| Crystal | Symmetry | System | Functional | Remark | Energy relative to the R3 order [meV/atom] |
|---|---|---|---|---|---|
| GaAl3O6 | R-3 | R-3 order with 50% unlike pairs | WC | doubtful: it includes the strain energy of another functional's geometry | 4.506 |
| ordered ScIn0.5Ga0.5O3 | R-3, no. 148 | R-3 order with 0% unlike pairs | DFT (LDA) | - | 8.554 |